{"compound": "the reaction SiH3Cl* → SiH3* + Cl* on Si-terminated Mo3Si(110) precovered with 3.7 N(CH3)2 per nm²", "system": "1.35 nm² cell", "method": "r²SCAN+rVV10//rev-vdW-DF2", "remark": "the same calculation in rev-vdW-DF2 missed its lab check on clean surfaces' barriers; an adsorbed state may be short-lived; the layer rearranges into a higher form than its reference, and a lower one may exist; the search may have missed a lower arrangement of the layer", "forward barrier Ea,fwd, referenced to the adsorbed reactant [eV]": 0.43}
{"compound": "chd* → cyclo[CH2CHCHCHCHCH]* + H* over rhodium (111) precovered with 3.0 CH2CHCH2 adsorbates per nm²", "system": "1.01 nm² cell, chd: 1,3-cyclohexadiene", "method": "optB88-vdW//rev-vdW-DF2", "remark": "the same calculation in rev-vdW-DF2 missed its lab check on clean surfaces' barriers; the layer rearranges into a higher form than its reference, and a lower one may exist; the barrier may be too high, as the path starts above the reactants' lowest state", "forward barrier Ea,fwd, referenced to the adsorbed reactant [eV]": 0.42}
{"compound": "reaction Ru(chd)(CO)3* → Ru(chd)(CO)2* + CO* on Ru(10-15) precovered with 5.9 CO per nm²", "system": "1.69 nm² cell, chd: 1,3-cyclohexadiene", "method": "r²SCAN+rVV10//rev-vdW-DF2", "remark": "the same calculation in rev-vdW-DF2 missed its lab check on clean surfaces' barriers", "forward barrier Ea,fwd, referenced to the adsorbed reactant [eV]": 0.12}
{"compound": "the reaction Si2Cl6* → 2 SiCl3* on Co/Si-terminated CoSi(100) precovered with 20.5 Co per nm²", "system": "1.17 nm² cell", "method": "RPBE//rev-vdW-DF2", "remark": "it may split as it lands; the path may rise further; only an estimate, as no saddle converged; further bonds break past the saddle; the reactant is unbound in this method, so this means little", "forward barrier Ea,fwd, referenced to the adsorbed reactant [eV]": 0.03}
{"compound": "CH3CHC–H bond-breaking step CH3CH2C* → CH3CHC* + H* on Al-terminated D023-ZrAl3(110)", "method": "optB88-vdW//rev-vdW-DF2", "remark": "the same calculation in rev-vdW-DF2 missed its lab check", "forward barrier Ea,fwd, referenced to the adsorbed reactant [eV]": 0.55}
{"compound": "Cu(acac)2* → Cu(CH3C(O)CHC(CH2)O)(acac)* + H* (acac = acetylacetonate) on the Al-terminated θ-CuAl2(001) face with a preadsorbed C2H5 layer of 5.5 per nm²", "system": "1.83 nm² cell, acac: acetylacetonate", "method": "RPBE//rev-vdW-DF2", "remark": "the surface itself rearranges; the layer rearranges into a higher form than its reference, and a lower one may exist; an adsorbed state may be short-lived; it may split as it lands; the reactant is unbound in this method, so this means little", "forward barrier Ea,fwd, referenced to the adsorbed reactant [eV]": 1.14}
{"compound": "the reaction CH2CH* → CH2C* + H* on Al/Ru-terminated RuAl(110)", "method": "r²SCAN+rVV10//rev-vdW-DF2", "remark": "the same calculation in rev-vdW-DF2 missed its lab check; the slab's lower magnetic state isn't used", "forward barrier Ea,fwd, referenced to the adsorbed reactant [eV]": 0.35}
{"compound": "the reaction Ir(acac)(CO)2* → Ir(CH3C(O)CC(CH3)O)(CO)2* + H* on Ir(211) precovered with 7.7 NH per nm²", "system": "1.82 nm² cell, acac: acetylacetonate", "method": "rev-vdW-DF2", "remark": "this method missed its lab check on clean surfaces' barriers; it may split as it lands; the barrier may be far too high, as the path may not begin at the reactant's lowest pose", "forward barrier Ea,fwd, referenced to the adsorbed reactant [eV]": 0.72}